Co3Ni4Pt (P4/mmm), (1 1 2) surface plane by r2SCAN -> surface energy per unit area 2.02 J/m2
cubic LaCuO3, (1 1 0) surface plane by r2SCAN (remark: may be polar) -> surface energy per unit area 2.21 J/m2
Mn11Pd21 (P4/mmm), (1 0 1) surface plane by r2SCAN -> surface energy per unit area 1.73 J/m2
TaVS6 (Pm), (2 0 1) surface plane by r2SCAN (remark: perhaps lowered by a distortion) -> surface energy per unit area 0.07 J/m2
MoFe3Al6Si2 (R-3m), (21-31) surface by r2SCAN -> surface energy per unit area 1.63 J/m2
Ti2AlN (P6_3/mmc), (20-21) surface plane by r2SCAN -> surface energy per unit area 2.00 J/m2
KGaO2 (I-42d), (1 0 0) surface plane by r2SCAN -> surface energy per unit area 1.08 J/m2
Cu3Ga3Al2P2Se6 (I-43m), (1 1 0) surface plane by r2SCAN+rVV10 -> surface energy per unit area 0.68 J/m2